DFT results

- CdHg2SeTe3Zn (Pmm2, No. 25): r²SCAN formation enthalpy -0.39 eV/atom
- Li2InAlSe2S2 (C2): r²SCAN formation enthalpy -1.23 eV/atom
- Ni4SiAs3 (P-6m2): LDA (remark: doubtful: it includes the strain energy of another functional's geometry) formation enthalpy -0.32 eV/atom
- vanadium phosphide (VP) (Cmcm, No. 63): PBEsol formation enthalpy -0.76 eV/atom [experimental value: VP (P63/mmc): formation enthalpy -255.2 kJ/mol (298 K)]
- NbNiSi2 (P4/nmm, No. 129): HSE06 formation enthalpy -0.65 eV/atom
- AgBS2 (I-42d, No. 122): PBEsol formation enthalpy -0.29 eV/atom
- BGa5InN7 (R3m, No. 160): r²SCAN formation enthalpy -0.43 eV/atom
- CaNOY (P4/mmm, No. 123): r²SCAN formation enthalpy -2.59 eV/atom